First-principles data

crystal  symmetry  method  result
SrAuZn$_{2}$In  #44  r2SCAN  unscreened Drude plasma frequency ħω_p 5.89 eV; lowest principal unscreened plasma frequency 5.43 eV; lowest bulk plasmon energy 10.50 eV; Q$_{LSP}$ (−ε′/ε″) at 633 nm 0.92; solar absorptance α$_{s}$ (opaque) 30 %; fraction of daylight transmitted by a 10-nm-thick film 31 %
BaSrAu10  Pmmm  r2SCAN  unscreened Drude plasma frequency ħω_p 5.46 eV; lowest principal unscreened plasma frequency 4.34 eV; lowest bulk plasmon energy 21.47 eV; Q$_{LSP}$ (−ε′/ε″) at 633 nm 0.41; solar absorptance α$_{s}$ (opaque) 34 %; fraction of daylight transmitted by a 10-nm-thick film 43 %
SmAuIn  P-62m  r2SCAN  unscreened Drude plasma frequency ħω_p 3.31 eV; lowest principal unscreened plasma frequency 2.10 eV; lowest bulk plasmon energy 12.52 eV; solar absorptance α$_{s}$ (opaque) 43 %; fraction of daylight transmitted by a 10-nm-thick film 24 %; hyperbolic bandwidth 0.20 eV
Ti$_{4}$MnRu$_{3}$  #123  r2SCAN  unscreened Drude plasma frequency ħω_p 3.71 eV; lowest principal unscreened plasma frequency 2.56 eV; lowest bulk plasmon energy 10.71 eV; solar absorptance α$_{s}$ (opaque) 43 %; fraction of daylight transmitted by a 10-nm-thick film 14 %; hyperbolic bandwidth 0.00 eV
Ir2AgSn4  R-3m  r2SCAN  unscreened Drude plasma frequency ħω_p 5.37 eV; lowest principal unscreened plasma frequency 2.92 eV; lowest bulk plasmon energy 15.18 eV; Q$_{LSP}$ (−ε′/ε″) at 633 nm 0.14; solar absorptance α$_{s}$ (opaque) 41 %; fraction of daylight transmitted by a 10-nm-thick film 32 %
V-phase Ti$_{4}$Ni$_{4}$Si$_{7}$  -  r2SCAN  unscreened Drude plasma frequency ħω_p 2.19 eV; lowest principal unscreened plasma frequency 1.91 eV; solar absorptance α$_{s}$ (opaque) 46 %; fraction of daylight transmitted by a 10-nm-thick film 25 %; absorptive part ε$_{2}$ of the interband dielectric function averaged from 800 to 2500 nm 36
Pd$_{3}$BiP  #62  r2SCAN  unscreened Drude plasma frequency ħω_p 3.32 eV; lowest principal unscreened plasma frequency 3.19 eV; lowest bulk plasmon energy 17.31 eV; Q$_{LSP}$ (−ε′/ε″) at 633 nm 0.36; solar absorptance α$_{s}$ (opaque) 37 %; fraction of daylight transmitted by a 10-nm-thick film 24 %
ScTaSn  P4/nmm  r2SCAN  unscreened Drude plasma frequency ħω_p 3.24 eV; lowest principal unscreened plasma frequency 2.25 eV; lowest bulk plasmon energy 16.39 eV; solar absorptance α$_{s}$ (opaque) 47 %; fraction of daylight transmitted by a 10-nm-thick film 23 %; hyperbolic bandwidth 0.00 eV